DFT results

Formula  Space group  System  Method  Remark  Least direct gap by G0W0 from r2SCAN [eV]  Excess of the least direct gap over the band gap by G0W0 from r2SCAN [eV]
double perovskite Ba2ScNbO6  Fm-3m  start: r²SCAN  G0W0 from r2SCAN  -  4.64  0.00
monoclinic NdS2  P2_1/c  start: r²SCAN  G0W0 from r2SCAN  4f levels left out  2.10  0.71
K2NiF4-type Ba2SnO4  -  start: r²SCAN  G0W0 from r2SCAN  -  5.18  0.37
rhombohedral Rb2Cd(CO3)2  R-3m  start: r²SCAN  G0W0 from r2SCAN  -  6.03  0.00
tetragonal Zr3GeO8  I-42m  start: r²SCAN  G0W0 from r2SCAN  -  6.36  0.21
tetragonal Ga2GeTe  I-42d  start: r²SCAN  G0W0 from r2SCAN  -  1.33  0.00
cubic BiRhTe  P2_13  start: r²SCAN  G0W0 from r2SCAN  -  0.87  0.25
MgCd2Te3  Cc  start: r²SCAN  G0W0 from r2SCAN  -  2.53  0.00